First-principles data

[r2SCAN+rVV10] a-SiO2 with 4.1 surface OH sites per nm², etch step (*O)3SiF + H2S(g) → (*O)2SiF(SH) + *OH (H2S breaking the Si-O back bond), Si center, neighbors before reaction F (1.58 Å), O (1.60 Å), O (1.61 Å) and O (1.63 Å), scission of the 1.63 Å bond, 1.45 nm² cell (remark: one patch of a glass that a learned potential made; one site of one small amorphous model; the reference surface relaxed to a lower form; the surface is metastable, as it has a lower form): Si–S distance of the newly created bond at the product geometry = 2.12 Å, O–H distance of the newly created bond at the product geometry = 0.98 Å